Computed values

Within PBEsol ΔSCF on r2SCAN+rVV10 geometries, a Si atom (in C2H6NSi; bonded to H, N and C, and to O of the surface) of the adsorbed product of the step O-SiH(NMe2)2* → O-SiH(NMeCH2)* + HNMe2 (earlier: SiH(NMe2)3 binds at O-H and loses NMe2 as HNMe2) on amorphous SiO2 with 4.1 OH per nm² (coverage 0.69 per nm²) (remark: its lab check passed, but had no case like this; one small patch, and a learned potential made the glass; the surface is metastable, as it has a lower form; the product may have lower forms) is found to have a BE(Si 2p3/2) relative to E_vac of the surface prior to adsorption (single-line experimental calibration) of 107.60 eV and a binding energy offset of the silicon 2p3/2 photoemission peak from the substrate's own peak of -0.99 eV.